At the PBEsol level, B diffusion along the Σ11 [1-10] symmetric tilt boundary with a (113) boundary plane in fcc Cu (remark: the same calculation in r2SCAN missed its lab check) shows a B interstitial migration barrier along [1-10] of 1.75 eV and a B interstitial migration barrier along [33-2] of 1.75 eV. At the RPBE level, B diffusion along the coincidence interface of Rh(111) with O-terminated α-quartz SiO$_2$(0001) (matched at 13:4 surface cells, rotated by 13.9°, SiO2 strained by -1.5% and -1.5%) (remark: the same calculation in r2SCAN missed its lab check; an idealized interface; metastable, as the host can rebuild around the defect; a path might leave an antisite behind; some host atoms leave their sites in the lowest form) shows a B interstitial migration barrier along [-101] of 1.39 eV and a B interstitial migration barrier along [1-21] of 1.39 eV.